Within HSE06, HgMg2TeSSe (space group Pm) (remark: doubtful: it includes the strain energy of another functional's geometry) is found to have a mixing energy relative to HgMg2S2Se and HgMg2Te2Se in the P3m1 structure of 13.59 meV atom⁻¹.

Within r²SCAN, Hg4 Mg8 S7 Se4 Te1 (space group P3m1, #156) (remark: doubtful: it includes the strain energy of another functional's geometry) is found to have a mixing energy relative to HgMg2S2Se and HgMg2Te2Se in the P3m1 structure of 1.997 meV atom⁻¹.